Calculated properties

Calculations on solid Fe(C10H14N)2 (C10H14N has SMILES c1cc[c-](CN2CCCC2)c1) (molecular crystal, space group Pbcn, 4 formula units per primitive cell) with rev-vdW-DF2 yield a mean Fe-C bond length of 2.036 Å, a shortest intermolecular N-H contact of 2.42 Å, a shortest intermolecular C-H contact of 2.75 Å and a shortest intermolecular H-H contact of 2.26 Å.